Calculated properties

r2SCAN+U predicts that Fr2VOF4·H2O (C2/c) has a V/N of 16.6 Å³ per atom.
r2SCAN+U+rVV10 predicts that CsMnInCl4 (P21/m) has a V/N of 30.5 Å³ per atom.